MACE-MPA-0 (machine-learned potential) gives a (110) slab of B2 TiZn (film 10.9 angstroms in thickness) a surface energy of 1.72 J/m².
BLYP predicts that a (100) slab of ZrPtSi₂ [Pmn2₁] (film 6.1 angstroms in thickness) (remark: doubtful: it includes the strain energy of another functional's geometry) has a surface energy of 0.59 J/m².
r2SCAN meta-GGA predicts that the (110) surface of MgZn4O5 [I4/mmm] (6.4 Å film) has a surface energy of 0.89 J/m².
PET-OMat-S (machine-learned potential) gives a (101̄0) slab of YSc₂N₃ [P3̄m1] (film 5.6 angstroms in thickness) a surface energy of 2.65 J/m².
PET-OMat-S (machine-learned potential) predicts that a (112̄0) slab of NbMoN₂ [P6̄m2] (film 7.3 angstroms in thickness) has a surface energy of 1.49 J/m².
RPBE predicts that the (11-20) surface of Cd2SeTe [P3m1] (4.5 Å film) (remark: doubtful: it includes the strain energy of another functional's geometry) has a surface energy of 0.08 J/m².
DFT (PBEsol) gives a (010) slab of MoPt₂ [Immm] (film 7.9 angstroms in thickness) a surface energy of 3.12 J/m².
WC predicts that a (0001) slab of hexagonal Na₃Bi [P6₃/mmc] (film 9.6 angstroms in thickness) (remark: doubtful: it includes the strain energy of another functional's geometry) has a surface energy of 0.26 J/m².
DFT (PBEsol) predicts that a (001) slab of W₂MoSi₆ [C222] (film 13.2 angstroms in thickness) has a surface energy of 2.26 J/m².
SevenNet-0 (machine-learned potential) predicts that a (100) slab of Co₃Pd [Imm2] (film 3.9 angstroms in thickness) has a surface energy of 2.20 J/m².
DFT (PBE) gives a (010) slab of monoclinic Cu₂SnS₃ (film 17.5 angstroms in thickness) a surface energy of 0.39 J/m².
CHGNet 0.3.0+D3(BJ) (machine-learned potential) gives a (001) slab of AlTaO₄ [P2/c] (film 9.8 angstroms in thickness) a surface energy of 1.45 J/m².
SevenNet-l3i5 (machine-learned potential) gives a (100) slab of stishovite (SiO₂) [P4₂/mnm] (film 19.0 angstroms in thickness) a surface energy of 1.04 J/m². When SiO2 (amorphous) is measured, the mean surface energy is 0.259 J/m² (296 K, surface enthalpy, dried precipitated silica gel, heat of solution calorimetry).
SCAN predicts that a (112̄0) slab of KO₃Br [R3m] (film 6.0 angstroms in thickness) (remark: doubtful: it includes the strain energy of another functional's geometry) has a surface energy of 0.20 J/m².
DFT (PBEsol) predicts that a (100) slab of Cd₂MgSe₃ [I4̄m2] (film 8.6 angstroms in thickness) has a surface energy of 0.38 J/m².
PBE+D3 gives the (11-20) surface of hexagonal Li3P [P63/mmc] (4.2 Å film) (remark: doubtful: it includes the strain energy of another functional's geometry) a surface energy of 0.83 J/m².
DFT (PBEsol) gives a (001) slab of TiRuGe [P4/nmm] (film 6.1 angstroms in thickness) a surface energy of 1.06 J/m².
DFT (PBEsol) gives a (100) slab of ZrGa2-type TiAl₂ (film 5.9 angstroms in thickness) a surface energy of 1.91 J/m².
r2SCAN meta-GGA predicts that a (100) slab of t-HfO₂ (film 3.6 angstroms in thickness) has a surface energy of 1.12 J/m².
DFT (PBE) predicts that a (110) slab of zinc-blende AlSb (film 10.9 angstroms in thickness) (remark: doubtful: it includes the strain energy of another functional's geometry) has a surface energy of 0.55 J/m².
PET-MAD-S 1.6+D3(BJ) (machine-learned potential) predicts that the (100) surface of Sc5AlN6 [C2/m] (13.4 Å film) has a surface energy of 1.67 J/m².
revPBE+D3(BJ) predicts that a (112̄0) slab of ordered InP₀.₅Sb₀.₅ [P3m1] (film 6.7 angstroms in thickness) (remark: doubtful: it includes the strain energy of another functional's geometry) has a surface energy of 0.64 J/m².
DFT (PBE) predicts that a (110) slab of L10 FePd (film 11.5 angstroms in thickness) has a surface energy of 1.79 J/m².
DFT (PBE) predicts that a (112̄0) slab of AgCuI₂ [P3m1] (film 8.6 angstroms in thickness) (remark: doubtful: it includes the strain energy of another functional's geometry) has a surface energy of 0.05 J/m².
r2SCAN+D4 predicts that a (001) slab of θ-Al₂O₃ (film 10.9 angstroms in thickness) (remark: doubtful: it includes the strain energy of another functional's geometry) has a surface energy of 1.90 J/m². Experiment gives Al2O3 (phase not stated) a mean surface energy of 0.905 J/m² (face).
r2SCAN meta-GGA gives a (101) slab of tetragonal Cu₂HgI₄ (film 5.4 angstroms in thickness) a surface energy of 0.11 J/m².
PET-OMat-S+D3(BJ) (machine-learned potential) predicts that the (11-20) surface of CdZn3S4 [P3m1] (7.8 Å film) has a surface energy of 0.57 J/m².
revPBE+D3(BJ) predicts that a (112̄0) slab of ordered AlP₀.₅As₀.₅ [R3m] (film 7.9 angstroms in thickness) (remark: doubtful: it includes the strain energy of another functional's geometry) has a surface energy of 1.16 J/m².
PBE+D3 predicts that a (100) slab of InGa₂Al₂Sb₅ [Imm2] (film 4.5 angstroms in thickness) (remark: doubtful: it includes the strain energy of another functional's geometry) has a surface energy of 0.52 J/m².
optB86b-vdW predicts that a (100) slab of K₂Au₃ [Immm] (film 4.8 angstroms in thickness) (remark: doubtful: it includes the strain energy of another functional's geometry) has a surface energy of 0.52 J/m².
MACE-MPA-0 (machine-learned potential) predicts that the (111) surface of L12 PdCu3 [Pm-3m] (4.2 Å film) has a surface energy of 1.29 J/m².
PW91 gives a (110) slab of chalcopyrite ZnSnAs₂ (film 4.1 angstroms in thickness) (remark: doubtful: it includes the strain energy of another functional's geometry) a surface energy of 0.45 J/m².